First-principles data

F_O at the 180° domain wall on (010) in polar orthorhombic HfO2 (space group Pca2_1), no sign change of the tetragonal X_2⁻ mode, polar layers in register, net charge +1, defect at fractional position (0.25, 0.75, 0.25) of the nonpolar parent, O site with CN = 3, wall area 53 Å² per defect by HSE06 on r2SCAN+rVV10 geometries (remark: not checked against measurements; uncorrected for its images' field, which can attract the wall) → defect–domain-wall binding energy (positive = attractive) 0.000 eV, absolute energy difference between the two domains 0.009 eV
elementary step SiH2F2* → SiH2F* + F* at the Ni/Si-terminated (111) surface of NiSi by r2SCAN+rVV10//rev-vdW-DF2 (remark: the same calculation in rev-vdW-DF2 missed its lab check) → barrier height from the adsorbed reactant to the transition state 0.53 eV, E_TS − E(gas-phase reactant) 0.23 eV
lutetium monosilicide (space group Cmcm, No. 63), Lu vacancy (VLu) by RPBE + defect scattering theory (remark: not checked against measurements) → Δρ_0,avg/c in the dilute limit 41.0 μΩ cm per at.%
C (space group Fd-3m), interstitial As, charge +1, 2 unpaired electrons, no free-carrier scattering, 1e20 defects/cm³, 300 K, relaxation-time approximation by HSE06 (partly with r2SCAN force constants) + T-matrix and Boltzmann transport (remark: the same calculation in r2SCAN missed its lab check on dopants that give free carriers; leaves out scattering by the defect's spin or reorientation; from a small supercell, whose images affect the defect strongly) → phonon frequency f_50 at 50% of the accumulated κ_ph 5.0 THz, Λ_ph at 50% cumulative κ_ph 170 nm
freestanding Hf0.5Zr0.5O2 membrane with (100) faces and 6 cation layers, derived from the centrosymmetric Pbcn polymorph, cations ordered in alternating Hf and Zr planes, 1 H2O added to each face of the 30 Å² surface cell, Miller indices for a 4.9 × 5.7 × 5.2 Å cell by one-shot HSE06 on r2SCAN+rVV10 orbitals and geometries (remark: not checked against measurements) → relative energy (references: bulk monoclinic P21/c and free H2O, 0 K) 365.8 meV per cation, E_rel of the parent crystal (reference: bulk monoclinic P21/c) 82.2 meV per cation
the gas-phase dissociative ionization e⁻ + tBuF → tBu + F⁺ + 2 e⁻, parent molecule: tert-butyl fluoride by CCSD(T)//ωB97X-D3(BJ) → E_th (thermochemical, 0 K) 22.30 eV
hydroxylated monoclinic HfO2 (-111) facet with 2.3 terminal OH and 2.3 μ-OH groups per nm², Cl atom (bonded to Hf of the surface; accepting an H bond from O) of reacted Si(nPr)Cl3 (split into C3H7Cl2Si (on Hf and O) and Cl (on Hf)), 0.76 nm⁻² coverage by HSE06 ΔSCF on r2SCAN+rVV10 geometries (remark: not checked against measurements; other products may be lower) → core-level Cl 2p3/2 binding-energy shift (relative to Cl bonded to Si in gaseous Si(nPr)Cl3) -3.33 eV
rutile TiO2 with 1 Sn for Ti in 8 formula units, (101) film clamped to the lattice of RuO2, space group P1, the ideal rutile cell's axes by DFT-PBEsol (remark: the same calculation in r2SCAN+rVV10 missed its lab check; functionals disagree on whether it's polar; for one orientation of the dopants; the cell is polar, so this may be a frozen ferroelectric's response; r2SCAN+rVV10 missed a lab check of how strain shifts anatase's soft mode; undoped rutile TiO2 comes out much too soft) → ω_soft (E ∥ a) 26 cm^-1, frequency of the soft mode polarized along b 26 cm^-1, soft TO mode frequency for E ∥ c 77 cm^-1, relative contribution of the soft mode to the lattice dielectric constant along a 0.42, fractional soft-mode contribution to ε_ion along b 0.32, c-axis soft-mode contribution normalized to the c-axis ionic dielectric constant 0.47
an isolated pair of neutral Zr and Ag atoms, lowest electronic state found by scalar-relativistic r2SCAN → relative energy E_rel of the second-lowest vs. the lowest electronic configuration found at 0.3 Å 0.20 eV, relative energy E_rel of the second-lowest vs. the lowest electronic configuration found at 0.4 Å 0.04 eV, relative energy E_rel of the second-lowest vs. the lowest electronic configuration found at 0.45 Å 0.08 eV, relative energy E_rel of the second-lowest vs. the lowest electronic configuration found at 0.5 Å 0.27 eV, relative energy E_rel of the second-lowest vs. the lowest electronic configuration found at 0.6 Å 0.37 eV, relative energy E_rel of the second-lowest vs. the lowest electronic configuration found at 0.7 Å 0.24 eV
O vacancy in amorphous In–Ga–Zn–O with a cation ratio In:Ga:Zn of 2:1:2, mean over sites, Fermi level at the conduction band minimum, against ½O2 by HSE06 (relaxed in HSE06) (remark: a learned potential made the glass; not checked against measurements; some of its traps are shallow in r2SCAN, and may ionise in a larger cell) → E_f (q = 0) 3.46 eV
clean Si(001)-(2×1) apart from the reaction site, reaction SiH2Cl* → SiH2* + Cl* (decomposition of an adsorbed fragment; the group's Cl moves to a surface Si atom that is three or more bonds from its site, and its Si atom bonds to a surface Si atom that is two bonds from its site) at the two atoms of one dimer (Si-SiH2Cl and Si-Cl), in-plane supercell area 2.36 nm² by HSE06-D3(BJ)//r2SCAN+rVV10 (remark: not checked against measurements) → best-site reaction energy to the product, among the sites sampled -0.80 eV
adsorbate-free TiN(100), ordered monolayer of the phosphonic acid C4H11O3P (R-PO(OH)2 → RPO3* + H2, R = butyl), 4.48 molecules per square nanometre, with 2 in the computational cell by BEEF-vdW on rev-vdW-DF2 geometries (remark: this kind of calculation missed its lab check; such changes were mostly too negative) → work-function modification Δϕ due to the coating 1.96 eV
clean W(110), reaction Ru(tmm)(CO)3 → Ru(tmm)(CO)3* (between the inhibitors; Ru(tmm)(CO)3 = tricarbonyl(trimethylenemethane)ruthenium) at a full inhibitor layer of (dimethylamino)trimethylsilane (bound by SiMe3(NMe2) → SiC5H14N* + ½ H2; 2.0 per nm²), in-plane cell area 1.48 nm² by optB88-vdW//r2SCAN+rVV10 (remark: not checked against measurements) → adsorbed-product state energy with respect to the isolated reactants -1.78 eV
gas-phase dissociative electron attachment e⁻ + GeMeI2 → GeI2⁻ + CH3 by ωB97M-V//ωB97X-D3(BJ) (remark: not checked against measurements) → E_th (thermochemical, 0 K) -0.48 eV
P21/c-phase Hf0.5Zr0.5O2 with 12.5% of cation sites La, 6.25% of cation sites Si and 3.12% of O sites vacant to compensate charge, fully relaxed, single Hf13Zr13La4Si2O62 SQS by DFT (LDA) (remark: not checked against measurements) → average ion-clamped dielectric constant ε_∞ 4.92
InGaZnO4 in the amorphous state, O atom (bonded to 2 In, 1 Ga and 1 Zn; to 2 In and 1 Ga without the defect; 3.20 Å from the defect) at interstitial H (charge -1; as H on metal; nearest metals In at 1.8 Å, In at 1.9 Å, Ga at 3.1 Å, Ga at 3.2 Å and Zn at 3.4 Å) by DFT-r2SCAN (remark: such values missed their lab check; a learned potential made the glass; usually not the lowest form at this charge; includes a lasting rearrangement of the glass) → oxygen-17 quadrupolar coupling C_Q 4.95 MHz, η (EFG) 0.77
Ca2N (space group R-3m), r2SCAN structure by DFT-PBEsol (remark: without dispersion, so weakly bound layers or chains may lie too far apart) → Fermi velocity averaged over the Fermi surface 4.69 ×10⁵ m/s
TiO2(101) (anatase, clean surface), surface Ti atom (bonded to 4 O, and to 2 F of the adsorbate; 0.6 Å below the adsorbate-free surface's top heavy atom) beside reacted F2 (split into 2 × F (on Ti)), 0.86 nm⁻² coverage by r2SCAN+rVV10 (remark: other products may be lower) → length of the shortest titanium–oxygen bond 1.91 angstrom, longest Ti–O bond length 2.04 angstrom, shortest Ti(surface)–F(adsorbate) bond length 1.77 angstrom, largest Ti(surface)–F(adsorbate) bond distance 2.01 angstrom
non-crystalline Ga-Zn oxide of metal composition Ga:Zn = 1:1, O atom (bonded to 4 Zn; 2.89 Å from the defect) at an O vacancy (charge +2; the missing O was bonded to 1 Ga and 3 Zn; nearest metals Ga at 2.5 Å, Zn at 2.6 Å, Zn at 2.7 Å, Zn at 2.8 Å and Ga at 3.6 Å) by HSE06 on r2SCAN geometries (remark: such values missed their lab check; a learned potential made the glass; includes a lasting rearrangement of the glass) → oxygen-17 quadrupolar coupling C_Q 2.68 MHz
amorphous SiO2 film surface with an areal OH density of 4.1/nm², reaction O-H* + Ti(NMe2)4 → O-Ti(NMe2)3* + HNMe2 (Ti(NMe2)4 = tetrakis(dimethylamido)titanium) at a full inhibitor layer of acetic acid (bound by AcOH + OH* → C2H3O2* + H2O; 3.4 per nm²), 1.45 nm² slab cell, gas phase at 10 Pa by transition-state theory on HSE06-D3(BJ)//r2SCAN+rVV10 (remark: not checked against measurements; from a constrained structure, not a true saddle; one patch of a glass that a learned potential made; the slab has a lower form; with estimated vibrations) → log10 of net reaction events per site per second at 150 °C, disregarding competing reactions -11.9, log10 of net reaction events per site per second at 250 °C, disregarding competing reactions -10.6, log10 of net reaction events per site per second at 350 °C, disregarding competing reactions -9.7
gas-phase dissociation GeMe3Br⁻ (in loosely held pieces) → GeMe2Br⁻ + CH3 by ωB97M-V//ωB97X-D3(BJ) (remark: not checked against measurements; the ion is at best metastable; a dipole-bound anion wouldn't show in this basis) → D(0 K) 1.08 eV
cleavage of the ScH2–OH bond in gas-phase ScH2(OH) by r2SCAN-D4//ωB97X-D3(BJ) (remark: not checked against measurements) → ΔE_diss(0 K) 5.49 eV
single Na atom on suspended 1H-MoS2 monolayer with a 21.8° 5-7 tilt grain boundary having Mo-Mo bonds by RPBE on r2SCAN+rVV10 geometries (remark: the same calculation in r2SCAN+rVV10 missed its lab check) → binding energy at the global-minimum site with respect to the free atom, positive if bound 2.29 eV, E_TS (through-sheet penetration, free atom = 0) 2.64 eV, most favourable site energy, adatom on the perfect sheet taken as zero -1.42 eV, ΔE_TS for passing through the sheet (ref. adatom on pristine sheet) 3.51 eV
gas-phase abstraction Ru(C2H5)Cp(CO)2 + Cl → Ru(C2H4)Cp(CO)2 + HCl by collision theory for hard spheres 5 Å across (remark: not checked against measurements; no saddle was found, and the real rate may be far lower) → upper bound on log10 k_HPL at 100 °C (k in cm³/molecule/s) -9.4, upper bound on log10 k_HPL at 200 °C (k in cm³/molecule/s) -9.4, upper bound on log10 k_HPL at 300 °C (k in cm³/molecule/s) -9.3, upper bound on log10 k_HPL at 400 °C (k in cm³/molecule/s) -9.3
2H-WSe2 (space group P63/mmc), As on Se's site by r2SCAN+rVV10 with HSE06 band edges + a hydrogenic model with r2SCAN's band mass (remark: this method missed its lab check) → acceptor ionization energy (-/0) 0.09 eV, acceptor level (-/0) below E_c 1.41 eV
the gas-phase protolysis SiHCl3 + CH3OH → SiCl3OCH3 + H2 by ωB97X-D3(BJ) → newly formed Si–O bond distance in product 1 1.61 angstrom, Mayer bond order (MBO) of the newly formed Si–O bond in the first product 1.29, Hirshfeld charge of Si in the first product 0.40 e, newly formed H–H bond length in the second product 0.76 angstrom, order of the new H–H bond in the second reaction product from Mayer analysis 1.00
non-crystalline In-Ga oxide of metal composition In:Ga = 3:1, In atom (bonded to 6 O at 2.06 to 2.25 Å), melt-quench model no. 1, without defects by r2SCAN with semicore states (remark: such values missed their lab check, which had only other elements; a learned potential made the glass; the sign means little, as η is near 1) → ¹¹⁵In nuclear quadrupole coupling constant (C_Q) -175 MHz
gas-phase dissociative ionization e⁻ + Si(NMe2)3(OiPr) → Si(NMe2)2(OiPr)⁺ + NMe2 + 2 e⁻ by ωB97M-V//ωB97X-D3(BJ) (remark: not checked against measurements) → E_th (thermochemical, 0 K) 9.44 eV
one oxygen atom introduced into the amorphous Ta75Si25 structure, in one cell, at the most stable site, with nearby atoms Ta 2.11, Ta 2.11, Ta 2.14, Ta 2.16, Ta 2.16 Å away, without zero-point energy by RPBE on rescaled r2SCAN geometries (remark: not checked against measurements; the glass itself settled at a site, which makes this unsure; a learned potential made the glass) → solution energy E_sol at the lowest-energy site (per atom, referenced to triplet O2 gas) -3.33 eV
single gas-phase pair of neutral Na and W atoms, state: lowest found, energy reference: free atoms by scalar-relativistic r2SCAN (remark: not checked against measurements; lacks spin-orbit coupling, which matters here) → interatomic potential energy U(r) at r = 2.6 Å -0.647 eV
adsorbed Ta atom on Si-terminated Ta2Si(211) (CuAl2 type), as-cleaved surface cell kept, top atoms shifted to the lowest minimum found by DFT-r2SCAN (remark: this method missed its lab check on pure metals' adatoms; may include the magnetism of the slab's underside; uses lower magnetic states in which it wasn't relaxed; this form of the face wouldn't be stable in equilibrium) → migration energy barrier in the [-111] direction 1.46 eV, diffusion activation energy Q = E_f + E_m along [-111], stoichiometric crystal at 300 °C 2.22 eV, migration barrier along [-111] relative to the lowest metastable state on the path 1.17 eV
copper dialuminide (space group I4/mcm, No. 140), In impurity, element-rich limits at μ_i = μ_i(pure element) or where a vacancy formation energy reaches zero, other compounds neglected by PBEsol on r2SCAN geometries (remark: the same calculation in r2SCAN missed its lab check) → Cu-rich equilibrium activation enthalpy of diffusion via V_Al, with its most stable site as the zero of energy 1.75 eV, equilibrium activation energy for diffusion by the Al vacancy mechanism, relative to its most stable site (Al-rich limit) 2.01 eV